Calculations on a N substitutional on O paired with a Mg substitutional on Si in alpha-quartz O₂Si (space group P3₂21) (charge 0, spin 1/2, about C1 symmetry, nucleus: Si with 3 O at 1.59 to 1.62 Å and 1 N at 1.79 Å, 1.79 Å from the atom with the most spin) with PBEsol on HSE06 geometries (remark: the isotropic part lacks core polarization) yield a ²⁹Si isotropic hyperfine coupling constant of 28.5 MHz and an axial component b of the ²⁹Si hyperfine tensor (A∥ = a + 2b) of -1.42 MHz.
Calculations on Fe in an interstitial position paired with B on a lattice site in Si-I (charge +1, spin 2, about Cs symmetry, nucleus: Si with 1 B at 2.17 Å, 3 Si at 2.37 to 2.47 Å and 1 Fe at 2.54 Å, 2.54 Å from the atom with the most spin, mean of 2 alike) with r2SCAN on HSE06 geometries (remark: the isotropic part lacks core polarization) yield a ²⁹Si isotropic hyperfine coupling constant of -4.09 MHz and an axial component b of the ²⁹Si hyperfine tensor (A∥ = a + 2b) of -2.07 MHz.
With PBEsol on HSE06 geometries, we obtain for Ta in an interstitial position in 4H-CSi (4H polytype, charge 0, spin 1/2, about C3v symmetry, nucleus: Si with 4 C at 1.86 to 1.88 Å, 4.98 Å from the atom with the most spin, mean of 3 alike) (remark: the isotropic part lacks core polarization) a ²⁹Si isotropic hyperfine coupling constant of -11.5 MHz and an axial component b of the ²⁹Si hyperfine tensor (A∥ = a + 2b) of -0.45 MHz.
With DD-PBE0 on HSE06 geometries, we obtain for a C substitutional on Si paired with a C substitutional on N in β-N₄Si₃ (space group P6₃/m) (charge 0, spin 1/2, on the N site with 3 Si at a mean 1.73 Å, about Cs symmetry, nucleus: Si with 3 N at 1.73 to 1.75 Å and 1 C at 1.86 Å, 1.86 Å from the atom with the most spin) (remark: the isotropic part lacks core polarization) a ²⁹Si isotropic hyperfine coupling constant of 43.2 MHz and an axial component b of the ²⁹Si hyperfine tensor (A∥ = a + 2b) of -1.51 MHz.
Calculations on a vacant N site paired with a F substitutional on O in sinoite (N₂OSi₂) (charge +1, spin 1/2, about C1 symmetry, nucleus: Si with 1 O at 1.62 Å and 3 N at 1.71 to 1.72 Å, 2.92 Å from the atom with the most spin) with r2SCAN on HSE06 geometries (remark: this charge is never the stable one; the isotropic part lacks core polarization) yield a ²⁹Si isotropic hyperfine coupling constant of -21.0 MHz and an axial component b of the ²⁹Si hyperfine tensor (A∥ = a + 2b) of -1.86 MHz.
Calculations on interstitial Cu in zinc-blende SiGe (space group F-43m) (an ordered alloy, charge 0, spin 1/2, about Td symmetry, nucleus: Si with 4 Ge at 2.40 Å, 7.21 Å from the atom with the most spin, mean of 4 alike) with HSE06 (remark: probably depends on the cell's size; rough, as it's sensitive to the k-mesh; the isotropic part lacks core polarization) yield a ²⁹Si isotropic hyperfine coupling constant of -9.23 MHz and an axial component b of the ²⁹Si hyperfine tensor (A∥ = a + 2b) of -0.07 MHz.